Simulation summary

## melt-quenched amorphous SiBBaOx (Si:B:Ba = 40:36:24)
r²SCAN+rVV10 results
remark: a learned potential made the glass
mean bond length: 2.056 Å
formation energy: -2.917 eV/atom

## melt-quenched amorphous SiMgBOx (Si:Mg:B = 64:29:7)
r²SCAN+rVV10 results
remark: a learned potential made the glass
mean bond length: 1.750 Å
formation energy: -2.933 eV/atom